Calculations on an As dopant on a N site next to a F dopant on a N site in wurtzite gallium mononitride (+1 charge state, S = 1/2, symmetry close to C1) with PBEsol on HSE06 geometries (remark: this charge is never the stable one) yield a spin population summed over all As atoms of 0.03 electrons, a spin population summed over all F atoms of 0.10 electrons, a spin population summed over all Ga atoms of 0.51 electrons and a spin population summed over all N atoms of 0.36 electrons.
Calculations on substitutional As next to substitutional N in cubic diamond (carbon) (net charge +1, electron spin 1/2, roughly Cs local symmetry) with r2SCAN on HSE06 geometries yield a spin population summed over all As atoms of 0.00 electrons, a spin population summed over all C atoms of 0.84 electrons and a spin population summed over all N atoms of 0.16 electrons.
Calculations on a Ga-on-As antisite defect next to a Si dopant on an As site in zinc-blende gallium monoarsenide (F4̄3m) (+1 charge state, spin-1, near-Cs symmetry) with PBEsol on HSE06 geometries (remark: the ground state is unsure; a mean over unlike nuclei or directions; not a gapped ground state in this method) yield a spin population summed over all As atoms of 0.87 electrons, a spin population summed over all Ga atoms of 1.13 electrons and a spin population summed over all Si atoms of 0.01 electrons.